Calculated properties

We ran r2SCAN on HSE06 geometries on Be on Al's site next to a vacancy of Al in wurtzite AlN [P63mc] (charge -1, spin 3/2, about Cs symmetry, nucleus: N with 1 Be at 1.76 Å and 2 Al at 1.87 Å, with the most spin) (remark: a state with opposed spins is lower; the ground state is unsure; in a test radical the isotropic part was over 25% off the all-electron value) and found that its ¹⁴N Fermi contact hyperfine constant is 15.8 MHz and its ¹⁴N anisotropic hyperfine constant b (A∥ = a + 2b) is 11.8 MHz.

We ran PBEsol on HSE06 geometries on an aluminum–aluminum defect pair (Al_{B}–Al_{B}) in h-BN (at the measured lattice, charge +1, spin 1/2, about C2 symmetry, nucleus: N with 3 B at 1.43 to 1.47 Å, 2.42 Å from the atom with the most spin, mean of 2 alike) and found that its ¹⁴N Fermi contact hyperfine constant is 2.73 MHz, its ¹⁴N anisotropic hyperfine constant b (A∥ = a + 2b) is 1.71 MHz, its ¹⁴N nuclear quadrupole coupling constant is 0.53 MHz and its net unpaired spin inside the atomic Voronoi polyhedron is 0.026 electrons.